Relaxed structures from a DFT study of Si at the coincidence interface of Ir(111) with Ti(0001)

They can include metastable forms and reference structures, such as a clean host or a free molecule. Learned potentials proposed many of the starting structures, and made any amorphous part.

A periodic cell (Ir96SiTi52), relaxed in r2SCAN with the first 29 atoms held:
149
Lattice="10.8748 0 0 -5.4374 9.4178 0 -5.4374 3.1393 22.3239" pbc="T T T"
Ti -0.002 6.284 19.04
Ti -1.006 3.312 19.089
Ti 2.098 4.224 19.104
Ti -5.723 4.814 19.077
Ti -2.835 5.494 19.104
Ti 3.073 6.9 19.089
Ti -4.778 7.693 19.085
Ti -2.073 8.639 19.089
Ti 0.731 9.132 19.104
Ti -7.268 9.715 19.085
Ti -4.272 10.86 19.085
Ti -1.306 11.481 19.077
Ti -9.289 11.973 19.077
Ir 2.733 3.051 21.202
Ir 5.435 3.144 21.175
Ir -2.685 3.217 21.197
Ir 0.084 3.154 21.236
Ir -4.169 5.532 21.202
Ir -1.327 5.504 21.198
Ir 1.336 5.526 21.198
Ir 3.996 5.493 21.197
Ir -2.755 7.774 21.236
Ir -0.015 7.821 21.198
Ir 2.666 7.923 21.236
Ir -1.316 10.141 21.197
Ir 1.43 10.268 21.202
Ir -5.53 7.881 21.323
Ir -4.059 10.115 21.323
Ir -6.73 10.272 21.323
Ir -0.015 1.565 1.171
Ir 2.702 1.581 1.17
Ir 5.463 1.572 1.167
Ir 8.163 1.557 1.169
Ir -1.397 3.92 1.196
Ir 1.321 3.915 1.193
Ir 4.069 3.911 1.168
Ir 6.789 3.946 1.176
Ir -2.707 6.326 1.193
Ir 0.004 6.285 1.229
Ir 2.75 6.253 1.195
Ir 5.455 6.297 1.167
Ir 1.396 8.612 1.192
Ir 4.099 8.629 1.171
Ir -4.073 8.659 1.17
Ir -1.343 8.677 1.194
Ir 1.366 0.796 3.387
Ir 4.09 0.804 3.385
Ir 6.805 0.785 3.389
Ir 9.517 0.783 3.385
Ir -0.007 3.139 3.39
Ir 2.72 3.145 3.389
Ir 5.442 3.144 3.393
Ir 8.148 3.14 3.388
Ir -1.359 5.501 3.401
Ir 1.371 5.491 3.403
Ir 4.096 5.489 3.386
Ir 6.803 5.505 3.392
Ir 2.741 7.839 3.393
Ir -2.706 7.871 3.389
Ir 0.015 7.859 3.403
Ir 5.45 7.854 3.38
Ir 1.368 2.343 5.601
Ir -1.362 2.371 5.587
Ir 4.098 2.353 5.594
Ir 6.813 2.364 5.606
Ir -2.718 4.721 5.604
Ir 0.008 4.71 5.599
Ir 2.732 4.694 5.606
Ir 5.443 4.706 5.609
Ir -4.075 7.063 5.584
Ir -1.352 7.077 5.598
Ir 1.381 7.07 5.599
Ir 4.093 7.065 5.602
Ir -5.425 9.427 5.59
Ir -2.703 9.42 5.595
Ir 0.027 9.428 5.61
Ir 2.745 9.43 5.603
Ir 2.75 1.548 7.826
Ir -0.008 1.573 7.829
Ir 5.465 1.585 7.823
Ir 8.169 1.593 7.822
Ir 1.372 3.889 7.798
Ir 4.092 3.893 7.828
Ir 6.802 3.937 7.83
Ir -1.366 3.957 7.807
Ir 2.73 6.241 7.807
Ir -2.733 6.316 7.801
Ir 0.019 6.283 7.784
Ir 5.438 6.255 7.812
Ir -4.058 8.639 7.808
Ir -1.302 8.645 7.808
Ir 1.419 8.645 7.811
Ir 4.105 8.625 7.828
Si -4.22 10.221 9.823
Ir 1.333 5.446 10.002
Ir -1.381 5.639 10.018
Ir 0.135 7.831 10.044
Ir 2.68 3.005 10.118
Ir 5.447 3.136 10.146
Ir -2.715 3.233 10.11
Ir -0.047 3.201 10.051
Ir 4.016 5.424 10.127
Ir -4.105 5.566 10.133
Ir 2.814 7.796 10.08
Ir -5.39 7.859 10.063
Ir -2.695 8 10.1
Ir -6.799 10.196 10.108
Ir -1.234 10.169 10.13
Ir 1.405 10.253 10.121
Ti -2.78 10.299 12.107
Ti -2.557 1.946 12.227
Ti 1.255 3.709 12.192
Ti -1.338 4.734 12.19
Ti 1.9 6.189 12.232
Ti -3.39 7.043 12.229
Ti -0.791 8.052 12.22
Ti 2.07 8.771 12.175
Ti 3.927 3.706 12.279
Ti -4.182 4.214 12.284
Ti 4.767 6.35 12.294
Ti -5.876 8.912 12.28
Ti 0.094 10.845 12.326
Ir -0.127 1.846 12.423
Ti -0.009 6.239 14.418
Ti -0.895 3.305 14.487
Ti -2.875 5.534 14.504
Ti -2.177 8.541 14.504
Ti 0.801 9.108 14.525
Ti -4.263 10.645 14.512
Ti -1.449 11.35 14.497
Ti -3.872 2.623 14.556
Ti 2.228 4.297 14.601
Ti 5.09 4.796 14.596
Ti 3.041 7.151 14.553
Ti -4.942 7.655 14.618
Ti -7.207 9.901 14.562
Ti 0.824 2.969 16.756
Ti -4.115 4.348 16.847
Ti -1.204 5.051 16.768
Ti 1.659 5.908 16.769
Ti -6.279 6.532 16.835
Ti -3.28 7.201 16.807
Ti -0.49 7.939 16.759
Ti 2.436 8.706 16.817
Ti -5.481 9.429 16.833
Ti -2.597 10.146 16.826
Ti 0.318 10.834 16.816
Ti -7.527 11.566 16.823
Ti 3.774 3.649 16.853

A periodic cell (Ir96Ti52), relaxed in r2SCAN with the first 29 atoms held:
148
Lattice="10.8748 0 0 -5.4374 9.4178 0 -5.4374 3.1393 22.3239" pbc="T T T"
Ti -0.002 6.284 19.04
Ti -1.006 3.312 19.089
Ti 2.098 4.224 19.104
Ti -5.723 4.814 19.077
Ti -2.835 5.494 19.104
Ti 3.073 6.9 19.089
Ti -4.778 7.693 19.085
Ti -2.073 8.639 19.089
Ti 0.731 9.132 19.104
Ti -7.268 9.715 19.085
Ti -4.272 10.86 19.085
Ti -1.306 11.481 19.077
Ti -9.289 11.973 19.077
Ir 2.733 3.051 21.202
Ir 5.435 3.144 21.175
Ir -2.685 3.217 21.197
Ir 0.084 3.154 21.236
Ir -4.169 5.532 21.202
Ir -1.327 5.504 21.198
Ir 1.336 5.526 21.198
Ir 3.996 5.493 21.197
Ir -2.755 7.774 21.236
Ir -0.015 7.821 21.198
Ir 2.666 7.923 21.236
Ir -1.316 10.141 21.197
Ir 1.43 10.268 21.202
Ir -5.53 7.881 21.323
Ir -4.059 10.115 21.323
Ir -6.73 10.272 21.323
Ir -0.003 1.597 1.175
Ir 2.716 1.611 1.17
Ir 5.473 1.599 1.168
Ir 8.174 1.585 1.174
Ir 1.333 3.946 1.193
Ir 4.081 3.94 1.169
Ir -1.387 3.951 1.202
Ir 6.8 3.973 1.181
Ir 0.014 6.314 1.23
Ir 2.763 6.286 1.198
Ir 5.469 6.33 1.17
Ir -2.697 6.356 1.194
Ir 1.409 8.64 1.194
Ir -4.06 8.693 1.17
Ir -1.33 8.705 1.193
Ir 4.113 8.662 1.174
Ir 1.386 0.846 3.392
Ir 4.108 0.85 3.39
Ir 6.825 0.83 3.396
Ir 9.541 0.834 3.393
Ir 0.01 3.188 3.395
Ir 2.739 3.192 3.39
Ir 5.463 3.191 3.393
Ir 8.164 3.186 3.396
Ir 1.389 5.54 3.403
Ir 4.119 5.538 3.388
Ir -1.342 5.55 3.409
Ir 6.825 5.552 3.389
Ir -2.687 7.923 3.391
Ir 0.03 7.907 3.402
Ir 2.763 7.89 3.395
Ir 5.477 7.905 3.385
Ir -1.338 2.438 5.588
Ir 1.392 2.422 5.608
Ir 4.128 2.417 5.584
Ir 6.837 2.422 5.617
Ir -2.693 4.78 5.619
Ir 0.025 4.782 5.605
Ir 2.756 4.762 5.603
Ir 5.471 4.763 5.611
Ir -4.041 7.116 5.587
Ir -1.333 7.143 5.609
Ir 1.408 7.137 5.594
Ir 4.135 7.136 5.597
Ir -5.387 9.496 5.609
Ir -2.684 9.492 5.611
Ir 0.042 9.489 5.613
Ir 2.778 9.494 5.607
Ir 5.5 1.647 7.839
Ir 8.214 1.663 7.826
Ir -1.326 4.024 7.84
Ir 1.385 4.023 7.8
Ir 4.117 3.959 7.812
Ir 6.838 3.997 7.84
Ir 5.488 6.333 7.817
Ir -2.686 6.377 7.83
Ir 0.04 6.396 7.783
Ir 2.792 6.354 7.774
Ir -4.014 8.731 7.849
Ir -1.293 8.748 7.828
Ir 1.45 8.735 7.801
Ir 4.156 8.728 7.819
Ir 2.768 1.646 7.854
Ir 0.054 1.67 7.86
Ir 4.093 5.526 10.031
Ir 1.418 5.661 9.957
Ir 2.879 7.907 10.047
Ir 0.121 7.987 10.044
Ti -4.092 10.338 9.97
Ir 2.68 3.233 10.077
Ir 5.475 3.182 10.13
Ir -2.677 3.292 10.137
Ir 0.027 3.358 10.062
Ir -4.059 5.619 10.149
Ir -1.297 5.715 10.111
Ir -5.335 7.936 10.096
Ir -2.644 7.993 10.1
Ir -6.695 10.333 10.113
Ir 1.482 10.291 10.149
Ir -1.351 10.293 10.234
Ti -2.371 1.868 12.222
Ti 3.786 3.425 12.233
Ti -4.311 4.153 12.249
Ti -1.505 4.669 12.247
Ti 1.329 4.931 12.183
Ti 4.493 6.339 12.237
Ti -3.546 7.077 12.245
Ti -0.752 7.654 12.24
Ti 2.052 8.454 12.205
Ti -5.822 9.073 12.241
Ti 0.205 10.697 12.274
Ir 0.291 2.142 12.442
Ti -2.646 10.015 12.371
Ti 7.019 2.514 14.496
Ti -0.863 3.174 14.505
Ti 1.978 3.733 14.477
Ti 4.9 4.678 14.534
Ti -3.044 5.41 14.511
Ti -0.102 6.103 14.503
Ti 2.782 6.768 14.461
Ti -2.218 8.271 14.547
Ti 0.683 9.022 14.52
Ti -7.278 9.654 14.49
Ti -5.123 7.547 14.558
Ti -4.367 10.417 14.579
Ti -1.302 11.232 14.612
Ti 1.639 5.71 16.733
Ti 0.823 2.891 16.793
Ti 3.686 3.626 16.845
Ti -4.209 4.247 16.828
Ti -1.316 4.955 16.766
Ti -6.321 6.478 16.822
Ti -3.36 7.132 16.809
Ti -0.52 7.895 16.782
Ti 2.389 8.543 16.774
Ti -2.616 10.074 16.823
Ti 0.36 10.766 16.845
Ti -7.572 11.452 16.81
Ti -5.512 9.331 16.87

A periodic cell (Ir95SiTi52), relaxed in r2SCAN with the first 29 atoms held:
148
Lattice="10.8748 0 0 -5.4374 9.4178 0 -5.4374 3.1393 22.3239" pbc="T T T"
Ti -0.002 6.284 19.04
Ti -1.006 3.312 19.089
Ti 2.098 4.224 19.104
Ti -5.723 4.814 19.077
Ti -2.835 5.494 19.104
Ti 3.073 6.9 19.089
Ti -4.778 7.693 19.085
Ti -2.073 8.639 19.089
Ti 0.731 9.132 19.104
Ti -7.268 9.715 19.085
Ti -4.272 10.86 19.085
Ti -1.306 11.481 19.077
Ti -9.289 11.973 19.077
Ir 2.733 3.051 21.202
Ir 5.435 3.144 21.175
Ir -2.685 3.217 21.197
Ir 0.084 3.154 21.236
Ir -4.169 5.532 21.202
Ir -1.327 5.504 21.198
Ir 1.336 5.526 21.198
Ir 3.996 5.493 21.197
Ir -2.755 7.774 21.236
Ir -0.015 7.821 21.198
Ir 2.666 7.923 21.236
Ir -1.316 10.141 21.197
Ir 1.43 10.268 21.202
Ir -5.53 7.881 21.323
Ir -4.059 10.115 21.323
Ir -6.73 10.272 21.323
Ir -0.008 1.577 1.173
Ir 2.711 1.592 1.17
Ir 5.468 1.584 1.169
Ir 8.169 1.568 1.173
Ir -1.393 3.932 1.198
Ir 1.328 3.927 1.195
Ir 4.076 3.922 1.171
Ir 6.795 3.959 1.171
Ir -2.702 6.337 1.196
Ir 0.008 6.295 1.23
Ir 2.757 6.265 1.198
Ir 5.463 6.308 1.174
Ir 1.403 8.622 1.195
Ir 4.107 8.641 1.174
Ir -4.066 8.671 1.181
Ir -1.336 8.689 1.197
Ir 1.378 0.816 3.386
Ir 4.101 0.822 3.392
Ir 6.815 0.805 3.396
Ir 9.527 0.806 3.391
Ir -0.002 3.157 3.394
Ir 2.735 3.164 3.391
Ir 5.456 3.162 3.398
Ir 8.158 3.156 3.397
Ir -1.352 5.514 3.403
Ir 1.379 5.509 3.404
Ir 4.109 5.507 3.393
Ir 6.815 5.517 3.399
Ir -2.697 7.888 3.396
Ir 0.024 7.878 3.401
Ir 2.748 7.862 3.391
Ir 5.464 7.875 3.391
Ir -1.336 2.397 5.617
Ir 1.383 2.362 5.585
Ir 4.1 2.372 5.617
Ir 6.823 2.388 5.616
Ir -2.711 4.75 5.617
Ir 0.017 4.736 5.603
Ir 2.741 4.723 5.601
Ir 5.449 4.732 5.622
Ir -4.065 7.099 5.612
Ir -1.353 7.104 5.582
Ir 1.393 7.094 5.595
Ir 4.117 7.103 5.577
Ir -2.692 9.444 5.609
Ir 0.04 9.45 5.615
Ir -5.406 9.458 5.603
Ir 2.76 9.456 5.608
Ir 0.012 1.632 7.843
Ir 2.758 1.587 7.825
Ir 5.482 1.607 7.839
Ir 8.189 1.625 7.838
Ir 1.377 3.921 7.806
Ir 4.109 3.928 7.832
Ir -1.368 3.986 7.826
Ir 6.811 3.963 7.844
Ir -2.713 6.343 7.816
Ir 0.012 6.328 7.779
Ir 2.772 6.302 7.781
Ir 5.449 6.293 7.832
Ir -4.037 8.684 7.836
Ir -1.284 8.671 7.821
Ir 1.432 8.685 7.811
Ir 4.137 8.668 7.813
Si 1.372 5.495 9.605
Ir 0.024 3.347 10.144
Ir 3.937 5.444 10.112
Ir -4.101 5.58 10.131
Ir -1.383 5.645 10.087
Ir 0.228 7.794 10.067
Ir -5.377 7.899 10.12
Ir 2.87 7.883 10.058
Ir -2.657 7.959 10.096
Ir -6.724 10.247 10.148
Ir -4.083 10.235 10.12
Ir -1.256 10.19 10.129
Ir 1.472 10.239 10.134
Ir 2.718 3.063 10.158
Ir 5.446 3.173 10.166
Ir -2.688 3.266 10.152
Ti 1.575 5.765 12.05
Ti -2.229 1.958 12.236
Ti 4.547 6.542 12.212
Ti -3.449 7.03 12.233
Ti -0.726 7.874 12.238
Ti 2.192 8.659 12.246
Ti -2.627 10.119 12.237
Ti 0.224 10.844 12.244
Ti 0.88 2.738 12.289
Ti 3.789 3.691 12.287
Ti -4.212 4.2 12.261
Ti -1.314 4.713 12.296
Ti -5.507 9.327 12.284
Ti 0 6.216 14.44
Ti -3.833 2.562 14.497
Ti 1.977 4.116 14.473
Ti 5.02 4.813 14.528
Ti -2.951 5.5 14.515
Ti 2.842 6.872 14.451
Ti -5.066 7.666 14.55
Ti -2.213 8.411 14.535
Ti 0.691 9.139 14.509
Ti -7.189 9.763 14.537
Ti -1.371 11.323 14.515
Ti -0.922 3.211 14.552
Ti -4.265 10.55 14.575
Ti 0.829 2.946 16.799
Ti 3.712 3.654 16.824
Ti -4.158 4.293 16.831
Ti -1.251 5.021 16.767
Ti 1.653 5.8 16.763
Ti -6.292 6.54 16.818
Ti -3.344 7.177 16.805
Ti -0.504 7.92 16.769
Ti 2.409 8.612 16.776
Ti -2.577 10.125 16.832
Ti 0.34 10.826 16.831
Ti -7.569 11.497 16.827
Ti -5.473 9.395 16.871

A periodic cell (Ir95SiTi52), relaxed in r2SCAN with the first 29 atoms held:
148
Lattice="10.8748 0 0 -5.4374 9.4178 0 -5.4374 3.1393 22.3239" pbc="T T T"
Ti -0.002 6.284 19.04
Ti -1.006 3.312 19.089
Ti 2.098 4.224 19.104
Ti -5.723 4.814 19.077
Ti -2.835 5.494 19.104
Ti 3.073 6.9 19.089
Ti -4.778 7.693 19.085
Ti -2.073 8.639 19.089
Ti 0.731 9.132 19.104
Ti -7.268 9.715 19.085
Ti -4.272 10.86 19.085
Ti -1.306 11.481 19.077
Ti -9.289 11.973 19.077
Ir 2.733 3.051 21.202
Ir 5.435 3.144 21.175
Ir -2.685 3.217 21.197
Ir 0.084 3.154 21.236
Ir -4.169 5.532 21.202
Ir -1.327 5.504 21.198
Ir 1.336 5.526 21.198
Ir 3.996 5.493 21.197
Ir -2.755 7.774 21.236
Ir -0.015 7.821 21.198
Ir 2.666 7.923 21.236
Ir -1.316 10.141 21.197
Ir 1.43 10.268 21.202
Ir -5.53 7.881 21.323
Ir -4.059 10.115 21.323
Ir -6.73 10.272 21.323
Ir -0.02 1.561 1.171
Ir 2.697 1.579 1.17
Ir 5.456 1.573 1.174
Ir 8.156 1.554 1.17
Ir -1.409 3.915 1.199
Ir 1.321 3.911 1.202
Ir 4.064 3.909 1.169
Ir 6.781 3.949 1.169
Ir -2.716 6.325 1.194
Ir -0.002 6.29 1.234
Ir 2.745 6.252 1.198
Ir 5.449 6.295 1.172
Ir 1.392 8.61 1.194
Ir 4.093 8.627 1.173
Ir -4.081 8.657 1.173
Ir -1.35 8.677 1.196
Ir 1.354 0.796 3.39
Ir 4.08 0.804 3.393
Ir 6.792 0.787 3.396
Ir 9.505 0.782 3.39
Ir -0.025 3.134 3.392
Ir 2.702 3.146 3.383
Ir 5.433 3.139 3.399
Ir 8.143 3.141 3.382
Ir -1.374 5.496 3.4
Ir 1.358 5.488 3.403
Ir 4.085 5.486 3.397
Ir 6.793 5.498 3.398
Ir 0.003 7.849 3.391
Ir 2.729 7.841 3.396
Ir -2.718 7.871 3.395
Ir 5.442 7.852 3.39
Ir 1.355 2.347 5.602
Ir 4.082 2.345 5.619
Ir -1.373 2.363 5.602
Ir 6.784 2.354 5.629
Ir -2.738 4.717 5.604
Ir -0.012 4.703 5.604
Ir 2.71 4.687 5.604
Ir 5.424 4.707 5.615
Ir -4.092 7.072 5.609
Ir -1.361 7.075 5.593
Ir 1.357 7.064 5.593
Ir 4.069 7.061 5.61
Ir -5.442 9.424 5.607
Ir -2.718 9.42 5.604
Ir 0.012 9.434 5.614
Ir 2.725 9.427 5.608
Ir -0.027 1.573 7.83
Ir 2.739 1.566 7.821
Si 5.444 1.59 7.781
Ir 8.133 1.581 7.834
Ir -1.406 3.948 7.805
Ir 1.349 3.883 7.804
Ir 4.08 3.905 7.828
Ir 6.765 3.926 7.828
Ir 2.706 6.239 7.809
Ir -2.752 6.31 7.804
Ir -0.004 6.282 7.771
Ir 5.419 6.263 7.836
Ir 1.4 8.642 7.799
Ir 4.083 8.62 7.835
Ir -4.065 8.655 7.832
Ir -1.318 8.655 7.797
Ir 1.292 5.433 10.008
Ir -1.386 5.588 9.994
Ir 0.084 7.834 9.993
Ir -0.089 3.131 10.078
Ir 2.703 3.064 10.125
Ir -2.743 3.227 10.126
Ir 4.007 5.439 10.129
Ir -4.119 5.57 10.137
Ir 2.768 7.778 10.096
Ir -5.427 7.886 10.11
Ir -2.682 7.942 10.092
Ir -6.774 10.178 10.138
Ir -4.115 10.206 10.129
Ir -1.249 10.195 10.062
Ir 1.441 10.189 10.142
Ir 5.441 3.146 10.17
Ti -2.058 2.086 12.23
Ti 1.025 2.98 12.227
Ti -1.144 4.858 12.24
Ti 1.832 6.008 12.248
Ti 4.711 6.583 12.221
Ti -3.355 7.066 12.233
Ti -0.636 7.987 12.244
Ti 2.401 8.837 12.236
Ti -2.566 10.207 12.186
Ti 0.293 10.901 12.238
Ti 3.852 3.753 12.261
Ti -4.129 4.229 12.254
Ti -5.403 9.428 12.286
Ti -3.752 2.605 14.499
Ti -0.828 3.323 14.526
Ti 2.088 4.17 14.499
Ti 5.076 4.875 14.505
Ti -2.868 5.546 14.497
Ti 0.005 6.289 14.464
Ti 3.006 7.041 14.529
Ti -2.137 8.512 14.519
Ti 0.808 9.157 14.497
Ti -4.189 10.67 14.544
Ti -1.295 11.384 14.488
Ti -4.965 7.745 14.552
Ti -7.1 9.874 14.556
Ti 0.85 2.974 16.796
Ti 3.763 3.683 16.826
Ti -4.129 4.329 16.826
Ti -1.22 5.046 16.774
Ti 1.693 5.846 16.774
Ti -6.23 6.562 16.828
Ti -3.284 7.208 16.794
Ti -0.459 7.971 16.77
Ti 2.445 8.678 16.796
Ti -2.552 10.166 16.824
Ti 0.373 10.846 16.825
Ti -7.518 11.552 16.827
Ti -5.431 9.427 16.867

A periodic cell (Ir95SiTi52), relaxed in r2SCAN with the first 29 atoms held:
148
Lattice="10.8748 0 0 -5.4374 9.4178 0 -5.4374 3.1393 22.3239" pbc="T T T"
Ti -0.002 6.284 19.04
Ti -1.006 3.312 19.089
Ti 2.098 4.224 19.104
Ti -5.723 4.814 19.077
Ti -2.835 5.494 19.104
Ti 3.073 6.9 19.089
Ti -4.778 7.693 19.085
Ti -2.073 8.639 19.089
Ti 0.731 9.132 19.104
Ti -7.268 9.715 19.085
Ti -4.272 10.86 19.085
Ti -1.306 11.481 19.077
Ti -9.289 11.973 19.077
Ir 2.733 3.051 21.202
Ir 5.435 3.144 21.175
Ir -2.685 3.217 21.197
Ir 0.084 3.154 21.236
Ir -4.169 5.532 21.202
Ir -1.327 5.504 21.198
Ir 1.336 5.526 21.198
Ir 3.996 5.493 21.197
Ir -2.755 7.774 21.236
Ir -0.015 7.821 21.198
Ir 2.666 7.923 21.236
Ir -1.316 10.141 21.197
Ir 1.43 10.268 21.202
Ir -5.53 7.881 21.323
Ir -4.059 10.115 21.323
Ir -6.73 10.272 21.323
Ir -0.017 1.568 1.172
Ir 2.7 1.584 1.18
Ir 5.457 1.576 1.17
Ir 8.159 1.56 1.173
Ir -1.4 3.924 1.199
Ir 1.319 3.917 1.195
Ir 4.065 3.913 1.169
Ir 6.785 3.951 1.17
Ir -2.712 6.329 1.196
Ir 0 6.287 1.232
Ir 2.746 6.256 1.199
Ir 5.451 6.299 1.171
Ir 1.392 8.614 1.196
Ir 4.096 8.632 1.173
Ir -4.077 8.66 1.174
Ir -1.346 8.679 1.2
Ir 1.362 0.795 3.391
Ir 4.085 0.805 3.404
Ir 6.8 0.793 3.393
Ir 9.51 0.793 3.385
Ir -0.017 3.145 3.396
Ir 2.716 3.147 3.388
Ir 8.141 3.147 3.393
Ir 5.437 3.15 3.396
Ir -1.367 5.504 3.407
Ir 1.363 5.499 3.404
Ir 4.089 5.494 3.393
Ir 6.798 5.506 3.397
Ir 2.732 7.848 3.397
Ir -2.713 7.87 3.394
Ir 0.007 7.862 3.407
Ir 5.444 7.852 3.387
Ir 1.36 2.346 5.597
Ir -1.362 2.376 5.605
Ir 4.077 2.359 5.614
Ir 6.8 2.377 5.614
Ir -2.733 4.737 5.615
Ir -0.001 4.719 5.608
Ir 2.717 4.69 5.595
Ir 5.425 4.721 5.62
Ir -4.091 7.081 5.617
Ir -1.357 7.079 5.612
Ir 1.371 7.076 5.61
Ir 4.074 7.069 5.605
Ir -5.43 9.435 5.573
Ir -2.714 9.422 5.614
Ir 0.007 9.44 5.599
Ir 2.736 9.438 5.601
Ir -0.026 1.575 7.815
Ir 2.74 1.56 7.84
Ir 5.444 1.589 7.83
Ir 8.156 1.619 7.825
Ir 1.356 3.872 7.783
Ir 4.073 3.912 7.833
Ir -1.385 3.982 7.816
Ir 6.782 3.953 7.84
Ir -2.74 6.328 7.828
Ir 0.02 6.299 7.804
Ir 2.705 6.251 7.843
Ir 5.423 6.275 7.835
Ir -1.315 8.647 7.823
Ir 4.085 8.637 7.811
Ir -4.081 8.667 7.821
Ir 1.379 8.694 7.778
Si 2.93 7.728 9.765
Ir 1.268 5.304 9.994
Ir 2.702 3.046 10.137
Ir -0.101 3.106 10.087
Ir -2.716 3.282 10.125
Ir -4.126 5.578 10.135
Ir -1.353 5.739 10.065
Ir 0.517 7.787 10.139
Ir -2.76 7.962 10.076
Ir -1.211 10.11 10.123
Ir -6.803 10.185 10.112
Ir -4.154 10.205 10.114
Ir 1.445 10.317 10.135
Ir 5.43 3.14 10.168
Ir 3.992 5.458 10.157
Ir -5.465 7.876 10.212
Ti 2.337 8.797 12.136
Ti -2.125 2.039 12.216
Ti 1.008 2.98 12.231
Ti -1.21 4.819 12.233
Ti 1.79 5.962 12.223
Ti -3.34 7.031 12.248
Ti -0.645 7.973 12.201
Ti -2.607 10.18 12.183
Ti 3.843 3.693 12.276
Ti -4.149 4.196 12.252
Ti 4.726 6.509 12.285
Ti -5.438 9.411 12.305
Ti 0.273 10.845 12.295
Ti -3.759 2.604 14.507
Ti -0.847 3.28 14.525
Ti 2.09 4.16 14.502
Ti 5.067 4.815 14.528
Ti -2.905 5.503 14.505
Ti -0.029 6.259 14.457
Ti 2.967 7.051 14.476
Ti -2.133 8.488 14.508
Ti 0.836 9.082 14.46
Ti -7.158 9.82 14.526
Ti -1.331 11.344 14.509
Ti -4.963 7.733 14.578
Ti -4.207 10.653 14.55
Ti 0.847 2.969 16.795
Ti 3.755 3.664 16.832
Ti -4.137 4.319 16.835
Ti -1.228 5.03 16.77
Ti 1.686 5.846 16.762
Ti -6.253 6.548 16.819
Ti -3.282 7.196 16.797
Ti -0.468 7.959 16.772
Ti 2.445 8.658 16.798
Ti -2.568 10.142 16.825
Ti 0.372 10.824 16.815
Ti -7.523 11.535 16.825
Ti -5.45 9.426 16.864

A periodic cell (Ir95SiTi52), relaxed in r2SCAN with the first 29 atoms held:
148
Lattice="10.8748 0 0 -5.4374 9.4178 0 -5.4374 3.1393 22.3239" pbc="T T T"
Ti -0.002 6.284 19.04
Ti -1.006 3.312 19.089
Ti 2.098 4.224 19.104
Ti -5.723 4.814 19.077
Ti -2.835 5.494 19.104
Ti 3.073 6.9 19.089
Ti -4.778 7.693 19.085
Ti -2.073 8.639 19.089
Ti 0.731 9.132 19.104
Ti -7.268 9.715 19.085
Ti -4.272 10.86 19.085
Ti -1.306 11.481 19.077
Ti -9.289 11.973 19.077
Ir 2.733 3.051 21.202
Ir 5.435 3.144 21.175
Ir -2.685 3.217 21.197
Ir 0.084 3.154 21.236
Ir -4.169 5.532 21.202
Ir -1.327 5.504 21.198
Ir 1.336 5.526 21.198
Ir 3.996 5.493 21.197
Ir -2.755 7.774 21.236
Ir -0.015 7.821 21.198
Ir 2.666 7.923 21.236
Ir -1.316 10.141 21.197
Ir 1.43 10.268 21.202
Ir -5.53 7.881 21.323
Ir -4.059 10.115 21.323
Ir -6.73 10.272 21.323
Ir -0.017 1.56 1.17
Ir 2.701 1.579 1.175
Ir 5.46 1.571 1.169
Ir 8.16 1.553 1.171
Ir -1.397 3.917 1.203
Ir 1.319 3.913 1.194
Ir 4.065 3.908 1.168
Ir 6.781 3.944 1.176
Ir -2.709 6.33 1.199
Ir 0.003 6.284 1.23
Ir 2.747 6.25 1.197
Ir 5.45 6.295 1.171
Ir 1.394 8.609 1.195
Ir 4.096 8.626 1.173
Ir -4.078 8.657 1.17
Ir -1.344 8.677 1.196
Ir 1.361 0.796 3.387
Ir 4.081 0.806 3.395
Ir 6.798 0.784 3.398
Ir 9.514 0.78 3.39
Ir -0.027 3.137 3.38
Ir 2.716 3.139 3.396
Ir 5.445 3.146 3.382
Ir 8.143 3.136 3.395
Ir -1.365 5.499 3.404
Ir 1.365 5.484 3.405
Ir 4.091 5.485 3.397
Ir 6.801 5.503 3.397
Ir 2.736 7.836 3.395
Ir -2.713 7.863 3.384
Ir 0.008 7.859 3.405
Ir 5.448 7.852 3.39
Ir 1.362 2.336 5.607
Ir 4.074 2.339 5.628
Ir -1.358 2.363 5.599
Ir 6.798 2.365 5.607
Ir -2.733 4.724 5.613
Ir -0.004 4.696 5.596
Ir 2.72 4.684 5.61
Ir 5.434 4.704 5.608
Ir -4.082 7.077 5.606
Ir -1.364 7.076 5.597
Ir 1.369 7.06 5.603
Ir 4.083 7.058 5.611
Ir -5.433 9.418 5.605
Ir -2.712 9.429 5.61
Ir 0.019 9.428 5.61
Ir 2.735 9.425 5.61
Ir -0.04 1.57 7.827
Si 2.736 1.552 7.776
Ir 5.462 1.569 7.83
Ir 8.156 1.583 7.83
Ir -1.386 3.947 7.803
Ir 1.354 3.861 7.798
Ir 4.078 3.89 7.824
Ir 6.779 3.929 7.826
Ir 2.712 6.223 7.812
Ir -2.742 6.325 7.802
Ir 0.006 6.276 7.773
Ir 5.428 6.26 7.832
Ir 1.402 8.64 7.809
Ir 4.098 8.609 7.83
Ir -4.041 8.699 7.837
Ir -1.311 8.655 7.809
Ir 1.305 5.409 10.012
Ir -1.371 5.577 9.983
Ir 0.109 7.804 10.019
Ir 2.705 3.01 10.079
Ir -0.067 3.119 10.078
Ir 5.436 3.123 10.14
Ir -2.728 3.226 10.118
Ir 4.009 5.422 10.128
Ir -4.111 5.559 10.112
Ir 2.777 7.772 10.077
Ir -5.424 7.87 10.125
Ir -2.673 7.929 10.093
Ir -6.777 10.166 10.13
Ir 1.447 10.201 10.131
Ir -4.121 10.191 10.157
Ir -1.245 10.159 10.155
Ti -2.1 2.065 12.222
Ti 0.991 2.987 12.243
Ti 3.82 3.742 12.222
Ti -4.152 4.223 12.241
Ti -1.185 4.845 12.232
Ti 1.794 6.013 12.245
Ti 4.682 6.585 12.218
Ti -3.38 7.07 12.235
Ti -0.666 8.023 12.245
Ti 2.358 8.807 12.234
Ti -2.603 10.236 12.225
Ti -5.419 9.432 12.277
Ti 0.289 10.894 12.257
Ti -3.76 2.612 14.499
Ti -0.854 3.327 14.526
Ti 2.083 4.167 14.493
Ti 5.051 4.867 14.492
Ti -2.894 5.545 14.494
Ti -0.018 6.285 14.46
Ti 2.982 7.04 14.53
Ti -2.159 8.509 14.53
Ti 0.788 9.153 14.501
Ti -1.31 11.397 14.494
Ti -4.989 7.748 14.553
Ti -7.126 9.868 14.551
Ti -4.223 10.666 14.559
Ti 0.843 2.982 16.797
Ti 3.756 3.686 16.826
Ti -4.139 4.331 16.825
Ti -1.234 5.048 16.772
Ti 1.679 5.846 16.771
Ti -6.239 6.557 16.825
Ti -3.296 7.208 16.796
Ti -0.467 7.966 16.771
Ti 2.44 8.678 16.798
Ti -2.558 10.17 16.826
Ti 0.366 10.847 16.825
Ti -7.522 11.55 16.826
Ti -5.443 9.423 16.865
